crystal & space group & system & method & remark & change in the relaxed work of separation per F atom (its segregation energy from the crystal to the new surface, negative if it embrittles) [eV] & relative change in the relaxed work of separation (from the pure crystal's) [%] & relaxed work of separation (both faces together) [J/m²] \\
\hline
MoSi$_2$ & I4/mmm & (001) cleavage with F replacing Si atoms at the fracture plane, C11b, F areal density 2.44 atoms/nm², i.e. 1 per 4 primitive cells of the cleavage plane, no net charge, cleavage between layers separated by 1.33 Å, symmetric Si termination & r2SCAN & not checked against measurements & -3.23 & -25.6 & 3.67 \\
Mo & Im-3m & cleavage fracture along a (100) sheet of F_i defects, F areal density 2.52 nm⁻², i.e. 1 per 4 in-plane primitive cells, uncharged cell, interlayer spacing 1.58 Å at the cut & r2SCAN & not checked against measurements; r2SCAN probably overstates the clean faces' magnetism & -5.99 & -35.5 & 4.39 \\